Computed values

a mean-field microkinetic model on r2SCAN+rVV10//rev-vdW-DF2 (worse than guessing on published processes) run on thermal ALD of NiSi on Ni/Si-terminated NiSi(010) (axes b < a < c) from Ni(iPr-amd)2, then SiH3Cl, doses: 10 Pa for 2 s then 100 Pa for 10 s, with 5 s purges, iPr-amd: N,N'-diisopropylacetamidinate (remark: this model missed its lab check; growth from the precursor alone may be false; the precursor already loosens a ligand as it lands; the model has no sink for the precursor's carbon, so any that stays limits growth; saturation is unsure, as dense layers rebuild the surface; no growth of NiSi, with solid Si3N4 favoured; that may be false, as this functional puts deposition too far uphill) finished: net Ni growth per cycle (100 °C) = 0.00 atoms/nm², net Si growth per cycle (100 °C) = 0.00 atoms/nm², net Ni growth per cycle (300 °C) = 0.00 atoms/nm², net Si growth per cycle (300 °C) = 0.00 atoms/nm²